formula & symmetry & functional & remark & result & experiment \\
\hline
HgMgSeTe & P4̄m2 & PET-OMat-S (machine-learned potential) & - & compression modulus 39 GPa & - \\
Cu₂HfSe₃ & C2/m & PET-OMat-S (machine-learned potential) & without LO-TO splitting & highest phonon wavenumber at q = 0 (without LO–TO splitting) 240 cm^-1 & - \\
CeRhNiSnSb & P4/nmm & GGA-PBEsol & - & calculated density 9.237 g/cm^3; mean nearest-neighbour (NN) spacing 2.644 Å; unit-cell edge length a 4.329 Å; lattice parameter c 10.40 Å; ⟨dNN⟩ (Ce site, 16-fold coordination) 3.337 Å & - \\
BaS & Pm-3m & HSE06 & - & theoretical band-gap energy 2.47 eV & BaS (NaCl type, Fm-3m): band gap = 3.81 eV (single crystal, 2 K, indirect, X conduction band to Γ valence band) \\